ordered InP0.4As0.6 (100) (space group No. 5) (19.0 Å film) was studied in r²SCAN, where its EA equals 3.8 eV.